DFT results

At the GGA-PBEsol level, an Al_Mg center in Au₆MgNi in P4/mmm, No. 123 (1 in 4) shows a D(E) averaged from about 0.4 eV below to about 0.4 eV above E_F of 0.471 states/eV per atom.
According to MS1, Ge₅Si₈Sn₃ in Cm, No. 8 has a D(E) averaged from about 0.4 eV below to about 0.4 eV above E_F of 0.074 states/eV per atom.
At the r2SCAN+SOC level, a V_Ag⁰ center in AgPd₂Y₅ in Fmmm, No. 69 (32-atom cell) shows a D(E) averaged from about 0.4 eV below to about 0.4 eV above E_F of 1.009 states/eV per atom.
According to r2SCAN+D3(BJ)-ATM, BaIn₂Te₄ in P4/nbm, No. 125 has a formation energy from the elements of -1.0 eV per atom.
According to HSE, a neutral As-on-P antisite in In4PAsSb2 in P-4m2 (32-atom cell, from the pure elements) (remark: doubtful: it includes the strain energy of another functional's geometry) has a defect formation energy of -0.2 eV.
According to GGA-PBEsol, the (10-11) surface of Pd2Ni3 in R-3m (4.5 Å film) has a surface formation energy of 2.2 J/m².
According to GGA-PBEsol, Au₄Ca₂O₇S in P1, No. 1 (close pair) has a pair interaction energy E_int (negative values indicate attraction) of -0.449 eV.
At the r²SCAN level, C₂Ge₂Si₃Sn (112̄0) in P3m1, No. 156 (9.0 Å film) shows an E_vac − E_CBM of 4.7 eV.
According to r2SCAN+rVV10, CrIn₂O₈Te (010) in Cmmm, No. 65 (10.3 Å film) has an IP of 6.7 eV.
At the r2SCAN+SOC level, Ga₉La₃Mg₂ in C2/m, No. 12 shows a D(E) averaged from about 0.4 eV below to about 0.4 eV above E_F of 0.344 states/eV per atom.
At the HSE level, a C_N center in HfN₂Zn in I4̄2d, No. 122 (1 in 16) (remark: doubtful: it includes the strain energy of another functional's geometry) shows a ΔE_sub of 4.2 eV.
According to r²SCAN, Ca₂Ga₂Sr in P4/mbm, No. 127 has a D(E) averaged from about 0.4 eV below to about 0.4 eV above E_F of 0.732 states/eV per atom.
At the r2SCAN+rVV10 level, a Cd_Al center in Al₂Co₂Si in P3̄m1, No. 164 (1 in 12) shows a ΔE_sub of 1.9 eV.
At the AM05 level, the (101) surface of ZrCo2Ni4 in I4/mmm (11.0 Å film) shows a D(E) averaged from about 0.2 eV below to about 0.2 eV above E_F of 1.234 states/eV per atom, a spin polarization near E_F of -47.00 % and a maximum local spin moment of 1.575 μB.
At the r2SCAN+D3(BJ)-ATM level, CuSbSr in P6₃/mmc, No. 194 (remark: doubtful: the gap is so narrow that the bands may be crossed or inverted) shows a theoretical electronic band gap of 0.1 eV.
At the r²SCAN level, an Agᵢ⁰ center in AgNiSr₃ in P1̄, No. 2 (30-atom cell) shows a D(E) averaged from about 0.4 eV below to about 0.4 eV above E_F of 0.786 states/eV per atom.
According to r²SCAN, Co₃Fe₃Mn in Fmm2, No. 42 has a V/N of 12 Å³ per atom.
At the GGA-PBEsol level, BaSrBi2Cu2S6 in Amm2 (remark: doubtful) shows an average electron effective mass of 0.35 m₀.
According to rev-vdW-DF2, Ag₃C₄CuN₄O₄ in P1̄, No. 2 has a ρ_calc of 3.818 g cm⁻³, a nearest-neighbor distance averaged over all atoms of 1.425 angstrom, a unit cell dimension a of 5.689 angstrom, an avg. distance from Ag to its 2 NNs of 2.165 angstrom and an avg. distance from Cu to its 2 NNs of 1.887 angstrom.
At the SevenNet-l3i5+D3(BJ) (machine-learned potential) level, Al₂BaS₄ (100) in P4/nbm, No. 125 (7.7 Å film) shows a surface formation energy of 0.3 J/m².
According to r²SCAN, a (110)-oriented slab of FeTaZr₂ (about 9 Å thick, with Ru for the outermost Fe) has a work function φ of 4.1 eV.
At the GGA-PBEsol level, an Al_Ga center in AgGa₂Nb in P4/mmm, No. 123 (1 in 16) shows a ΔE_sub of -0.1 eV.
At the LDA level, Co₃Ni (101̄0) in P6₃/mmc, No. 194 (8.5 Å film) shows a net magnetic moment μ of 1.4 μB per atom.
At the LC-ωPBE level, a Br_O center in GeO in Pca2₁, No. 29 (1 in 16) shows a theoretical largest energy gap near the Fermi level of 5.550 eV, a theoretical energy gap between occupied and unoccupied states of 5.550 eV, a total magnetic moment per cell of 1 μB and a maximum local spin moment of 0.121 μB.